First-principles data

Q: What does one-shot HSE06 on r²SCAN+rVV10 orbitals and geometries give for a free-standing (-101) film of 8 cation layers cut from monoclinic (P21/c) ZrO2 (with 5 H2O taken up on each face per 35 Å² cell) (remark: not checked against measurements; some molecules are loosely bound and turn easily; sensitive to the arrangement of H)?
A: The ionization energy shift with respect to the bare film (referenced to the bulk band edge, average of both faces) is -0.59 eV.

Task: estimate the HSE06 on r²SCAN+rVV10 geometries result for a free-standing (010) film of 6 cation layers cut from polar orthorhombic (Pca21) Hf0.5Zr0.5O2 (polar axis c, Hf and Zr in alternate planes, with 2 H2O taken up on each face per 27 Å² cell) (remark: not checked against measurements; the bare film is only metastable; sensitive to the arrangement of H).
Answer: ionization energy shift with respect to the bare film (referenced to the bulk band edge, average of both faces) -0.46 eV